Al2O3, recoiling Al atom, corundum structure, bonded to 6 O, 190-atom cell at 0 K, kicked about 3° off [10-10], 37° from pointing at a bonded neighbour, on a line that passes 0.6 Å from the Al atom 2.7 Å ahead, one trajectory after a recoil of 88.7 eV / r²SCAN (remark: not checked against measurements) / E_stored (relaxed defect configuration): 7.78 eV
cubic silicon carbide in F-43m, cubic, primary C recoil, E_recoil = 27.1 eV, single run, T = 0 K, N = 184 atoms, CN = 4 (Si), PKA direction [0.75 0.4 1], 54° off the PKA→Si bond vector, impact parameter b = 1.0 Å to C 2.9 Å ahead / RPBE on r²SCAN geometries (remark: not checked against measurements; run without spin, though a magnetic state lies lower) / E_stored (relaxed defect configuration): 10.82 eV